First-principles data

r²SCAN predicts that Sc on Mg's site next to Sc on Mg's site in MgO (Fm-3m) (in its lowest form at each charge) (remark: the pair may not be bound; not checked against measurements) has a lowest diagonal component of the elastic dipole tensor in its principal axes, for charge state +2 and a Fermi level at the valence band edge (positive if it swells the crystal) of 11.1 eV, a middle of the three eigenvalues of the elastic dipole P, charge state q = +2, Fermi level pinned at the VBM, P > 0 for expansion of 11.3 eV and a largest eigenvalue of the defect force-dipole tensor at charge +2, with the Fermi level at the valence band edge (positive when the defect expands the lattice) of 11.7 eV. rev-vdW-DF2 gives the Ru(10-11) slab with a single Sn-for-Ru substitution at 2.3 Å depth (remark: this method missed its lab check on pure metals) a substitutional energy of Sn at the Ru site (reference states: crystalline α-Sn and Ru) of 1.02 eV and a segregation energy relative to the equivalent site 4.4 Å below the surface (negative if this site is favored) of 0.24 eV.